Calculated properties

compound	space group	theory	remark	energy of mixing from Li3TaO4 and Na3TaO4 in the C2/m structure [meV/atom]
Li2NaO4Ta	No. 12	BLYP	doubtful: the cell and its end members may not have kept one structure	16.12